Calculated properties

Task: estimate the DD-PBE0 result for LuSbO4 (I41/amd).
Answer: calculated smallest direct gap 4.805 eV and median energy of the optical transitions 11.24 eV

Task: estimate the HSE06+D3 result for C24H18N6 (P-1) (biaxially strained by +1.2% in the (010) plane).
Answer: calculated smallest direct gap 0.625 eV

Q: What does GGA-PBEsol give for Ba4CdO5 (I4/m) (constrained to the Ba4SrO5 lattice)?
A: The calculated smallest direct gap is 1.901 eV.

Q: What does HSE06 give for Ga2S2Te (I41md) (under uniaxial strain of +0.5% in the [100] direction)?
A: The calculated smallest direct gap is 3.204 eV.

Q: What does sX-LDA give for SnGeO4 (Cmmm) (+2.4% equibiaxial strain in (100), other strain components zero)?
A: The calculated smallest direct gap is 2.243 eV.

Q: What does r2SCAN+SOC give for RbUO3Cl (P21/m) (under uniaxial strain of +1% in the [100] direction)?
A: The calculated smallest direct gap is 1.661 eV.

Q: What does HSE06+D3 give for C3Cl3N3 (C2/c) (external pressure of 4 GPa)?
A: The calculated smallest direct gap is 5.083 eV and the hole mass (harmonic mean over directions) is 1.515 m_e.

Task: estimate the AM05 result for Cd2Hg2ZnTe5 (I-4m2).
Answer: calculated smallest direct gap 0.235 eV

Task: estimate the SCAN result for CoGaO3 (P63/mmc).
Answer: calculated smallest direct gap 2.361 eV

Task: estimate the HLE17 result for a nanosheet of NbSe2Cl2.
Answer: calculated smallest direct gap 1.415 eV

Q: What does optPBE-vdW give for COS (carbon oxysulfide) (R3m) (external pressure of 2 GPa)?
A: The calculated smallest direct gap is 4.454 eV.

Task: estimate the HSE06 result for In4AlP4As (R3m) (+2% equibiaxial strain in (11-20), other strain components zero).
Answer: calculated smallest direct gap 1.006 eV, energy relative to the unstrained cell 10.10 meV/atom and mean in-plane stress, positive in tension 3.117 GPa

Task: estimate the HSE06 result for Na2LaInSe4 (P2/m).
Answer: calculated smallest direct gap 1.368 eV

Task: estimate the HSE06+D3 result for TiPt2S6 (R-3) (external pressure of 3 GPa).
Answer: calculated smallest direct gap 1.569 eV and hole mass (harmonic mean over directions) 0.656 m_e

Task: estimate the PBE0 result for SrCu3InTe4 (Ama2).
Answer: calculated smallest direct gap 2.338 eV

Task: estimate the revPBE0 result for PbCO3 (Pmmn) (at 2 GPa).
Answer: calculated smallest direct gap 6.066 eV
In experiments on PbCO3 (Pnma) at ambient pressure, the band gap is 4.4 eV.

Q: What does PBE0 give for RuS2 (Pnnm)?
A: The calculated smallest direct gap is 3.009 eV.
As measured, RuS2 (Pa-3) has a smallest direct gap of 1.85 eV.

Task: estimate the HSE06 result for BaHSeBr (P63mc).
Answer: calculated smallest direct gap 4.471 eV and hole mass (harmonic mean over directions) 1.675 m_e

Task: estimate the B3PW91 result for Ga3AlN3P (R3m).
Answer: calculated smallest direct gap 1.321 eV

Q: What does DD-r2SCANH give for Fr3YLu2S6 (C2/m) (at 1 GPa)?
A: The calculated smallest direct gap is 4.043 eV.

Q: What does HSE06 give for B2PN (I-42d)?
A: The calculated smallest direct gap is 3.334 eV, the shear modulus (Hill average) is 241.9 GPa, the Young's modulus (Hill average) is 550.3 GPa, the elastic constant C11 is 526.2 GPa, the elastic constant C12 is 116.1 GPa and the elastic constant C13 is 124.7 GPa.

Task: estimate the LDA result for SnHgS2 (P3m1).
Answer: calculated smallest direct gap 0.885 eV

Q: What does HSE06 give for KAg3ZrSe2S2 (Cmm2) (+2% biaxial strain in the (001) plane)?
A: The calculated smallest direct gap is 2.936 eV, the hole mass (harmonic mean over directions) is 0.834 m_e, the energy relative to the unstrained cell is 3.696 meV/atom and the mean in-plane stress, positive in tension is 1.041 GPa.

Q: What does HISS give for Sr2ZrHfO6 (Fm-3m)?
A: The calculated smallest direct gap is 5.923 eV.